Computed values

r²SCAN's bands fitted to HSE06's (with spin-orbit coupling) gives PdFeCa2H6 (P-3m1) a band gap Eg used in the calculation (HSE06 including spin–orbit interaction, overlap counted as negative) of 1.80 eV. r²SCAN's bands fitted to HSE06's (with spin-orbit coupling) predicts that pyrite-type MgTe2 (temperature: 600, bands: hse06, doping: 21) has a band gap Eg used in the calculation (HSE06 including spin–orbit interaction, overlap counted as negative) of 1.81 eV.